First-principles data

We ran r2SCAN with HSE06's shift on amorphous Sn15Te78Se7 (remark: a learned potential made the glass) and found that its refractive index at 1550 nm is 5.055.
We ran r2SCAN with HSE06's shift on amorphous Ge5Te55Se40 (remark: a learned potential made the glass) and found that its refractive index at 1550 nm is 4.133.
We ran r2SCAN with HSE06's shift on amorphous Ga30Ge15Se55 (remark: a learned potential made the glass) and found that its refractive index at 1550 nm is 2.842.
When amorphous Ga13Ge7Sb50S30 is calculated with r2SCAN with HSE06's shift (remark: a learned potential made the glass), the refractive index at 1550 nm is 4.694.
When amorphous Ge14Te36Se25S25 is calculated with r2SCAN with HSE06's shift (remark: a learned potential made the glass), the refractive index at 1550 nm is 3.226.
We ran r2SCAN with HSE06's shift on amorphous As5Te13Se82 (remark: a learned potential made the glass) and found that its refractive index at 1550 nm is 3.007.
When amorphous P10Te40Se50 (at.%) is calculated with r2SCAN with HSE06's shift (remark: a learned potential made the glass), the refractive index at 1550 nm is 3.941.
We ran r2SCAN with HSE06's shift on amorphous Si25Te40Se35 (remark: a learned potential made the glass) and found that its refractive index at 1550 nm is 2.616.
We ran r2SCAN with HSE06's shift on amorphous Si26Sb5Te51Se18 (remark: a learned potential made the glass) and found that its refractive index at 1550 nm is 2.830.
We ran r2SCAN with HSE06's shift on amorphous Ge15Te61S24 (remark: a learned potential made the glass) and found that its refractive index at 1550 nm is 4.128.
We ran r2SCAN with HSE06's shift on amorphous Ge30Si5S45Te20 (remark: a learned potential made the glass) and found that its refractive index at 1550 nm is 2.791.
We ran r2SCAN with HSE06's shift on amorphous As20Se50S30 (at.%) (remark: a learned potential made the glass) and found that its refractive index at 1550 nm is 2.559.